First-principles data

Compound & Symmetry & Case & Theory & Remark & Result \\
\hline
Be1 Se1 & F$\bar{4}$3m & [110] tensile deformation with full transverse and shear relaxation & r2SCAN & - & effective elastic modulus of the slowest sound wave at tensile strain ε = 20% 0.3 GPa \\
Pd2 Si1 & P$\bar{6}$2m & Fe$_2$P-type, (0001)[$\bar{1}$2$\bar{1}$0] shear, other stress components relaxed & r2SCAN & - & minimum eigenvalue of the acoustic tensor at 14% shear strain 10.9 GPa \\
RuSi & Pm-3m & in biaxial tension in (110), equal strains in the plane, free along its normal & r2SCAN & run without spin, though a magnetic state lies lower at the highest stress; past the first instability in r2SCAN & minimum acoustic tensor eigenvalue ρv² under 6% biaxial strain 44.2 GPa; minimum acoustic tensor eigenvalue ρv² under 10% biaxial strain 16.4 GPa \\
Al1 Ti1 & P4/mmm & L10 phase, relaxed shear along [100] on the (001) plane & r2SCAN & run without spin, though a magnetic state lies lower at the highest stress & minimum eigenvalue of the acoustic tensor at 14% shear strain 15.4 GPa; minimum eigenvalue of the acoustic tensor at 17.5% shear strain 9.7 GPa \\
ZnO & P63mc & wurtzite structure, in biaxial tension in (11-20), equal strains in the plane, free along its normal & r2SCAN & - & minimum acoustic tensor eigenvalue ρv² under 13% biaxial strain 0.5 GPa \\